We ran ωB97M-V//ωB97X-D3(BJ) on gaseous Mo(CO)2(PMe3) (name: dicarbonyl(trimethylphosphine)molybdenum) and found that its Mo 5s weight in the excess-electron MO of the relaxed anion is 52 %, its Mo 4d weight in the excess-electron MO of the relaxed anion is 7 %, its C 2s weight in the excess-electron MO of the relaxed anion is 6 %, its C 2p weight in the excess-electron MO of the relaxed anion is 5 %, its fraction of the relaxed anion's excess-electron orbital outside the occupied free-atom shells is 24 % and its r.m.s. radius of the attached electron's orbital in the geometry-optimised anion is 2.6 Å.